With PBEsol, we obtain for the Ti<sub>Ta</sub> defect in ordered LiTa<sub>0.5</sub>Nb<sub>0.5</sub>O<sub>3</sub> [R3, No. 146] (1 in 4) a lattice constant a of 5.124 Å, a lattice constant c of 13.78 Å, a mean distance from the doped site to its 6 nearest neighbours of 1.972 Å and a change in volume per atom of -0.460 %. With PBE+D3(BJ), we obtain for ordered In<sub>0.75</sub>Ga<sub>0.25</sub>Se<sub>0.75</sub>S<sub>0.25</sub> [P3m1, No. 156] a lattice constant a of 3.920 Å and a lattice constant c of 16.26 Å. Calculations on the Zn<sub>Si</sub> defect in cubic BaSi<sub>2</sub> [P4<sub>1</sub>32, No. 213] (1 in 16) with PBE yield a lattice constant a of 6.779 Å, a mean distance from the doped site to its 3 nearest neighbours of 2.502 Å and a change in volume per atom of 0.411 %. With PBE, we obtain for Bi substituting for Ge in Mg2TiGeO6 [R3] (1 in 4) a lattice constant a of 5.142 Å, a lattice constant c of 14.02 Å, a mean distance from the doped site to its 6 nearest neighbours of 2.226 Å and a change in volume per atom of 3.852 %. With PBEsol, we obtain for ordered Sn<sub>0.5</sub>Ge<sub>0.5</sub>Te [Cm, No. 8] a lattice constant a of 7.499 Å, a lattice constant b of 4.292 Å, a lattice constant c of 7.471 Å, a density of 6.535 g/cm³, a mean distance to the nearest neighbour of 2.919 Å and a β of the conventional cell of 109.3 °. Calculations on the Sn<sub>Zr</sub> defect (site 3 of 3) in ordered Hf<sub>0.125</sub>Zr<sub>0.875</sub>N [I4/mmm, No. 139] (14.3% Sn) with PBE yield a lattice constant a of 4.619 Å, a lattice constant c of 18.60 Å, a mean distance from the doped site to its 6 nearest neighbours of 2.337 Å and a change in volume per atom of 2.689 %. With PBE, we obtain for the Y<sub>Sc</sub> defect in ScInAl<sub>2</sub>O<sub>6</sub> [R3, No. 146] (1 in 4) a lattice constant a of 5.180 Å, a lattice constant c of 13.37 Å, a mean distance from the doped site to its 6 nearest neighbours of 2.289 Å and a change in volume per atom of 0.623 %. Calculations on CoNiGeSi [Pmc2<sub>1</sub>, No. 26] with PBE yield a lattice constant a of 3.277 Å, a lattice constant b of 5.899 Å, a lattice constant c of 5.281 Å, a density of 7.102 g/cm³, a mean distance to the nearest neighbour of 2.309 Å and a shortest distance between two atoms of 2.294 Å. With PBE, we obtain for Ge3SSeTe [Cm] (remark: doubtful) a lattice constant a of 7.455 Å. Calculations on NbMo3S8 [Pmm2] with r²SCAN+D3(BJ) yield a lattice constant a of 3.215 Å, a lattice constant b of 12.16 Å and a lattice constant c of 5.570 Å. Calculations on HfTe2 [P-3m1] with PBE+D3(BJ) yield a lattice constant a of 3.884 Å and a lattice constant c of 6.552 Å. Experimentally, HfTe2 (P-3m1) has a = 3.951, c = 6.659 Å (CdI2 type). With PBEsol, we obtain for the Bi<sub>Sb</sub> defect (next to 8 Cu and 4 Ni) in Ni<sub>3</sub>Cu<sub>3</sub>Sb<sub>2</sub> [P-4m2, No. 115] (1 in 8) a lattice constant a of 3.749 Å, a lattice constant c of 7.574 Å, a mean distance from the doped site to its 12 nearest neighbours of 2.710 Å and a change in volume per atom of 1.052 %.